Calculated properties

PBEsol0 run on Li8 O8 Sn1 W1 [P-1] (remark: doubtful: it includes the strain energy of another functional's geometry) finished: energy of mixing from Li4WO4 and Li4SnO4 in the I4/m structure = -71.50 meV/atom